Computed values

ordered Sn0.25Ge0.5Si0.25 in I212121, orthorhombic
functional: r²SCAN
energy of mixing from Ge3Si and Sn3Si in the P-4m2 structure: 23.53 meV/atom